We ran HSE06 (partly with r2SCAN force constants) + T-matrix and Boltzmann transport on an As_i center in 4H-SiC (4H phase, 1 × 10^20 cm^-3 of defects with charge +5, ignoring scattering by free carriers, mean over crystal directions) (remark: the same calculation in r2SCAN missed its lab check on dopants that give free carriers; the defect's scattering is probably a little low; from a small supercell, whose images affect the defect strongly) and found that its decrease in the lattice contribution to the thermal conductivity at 300 K is 63 % and its Δ(1/κ) at 300 K is 3.6 m K/kW.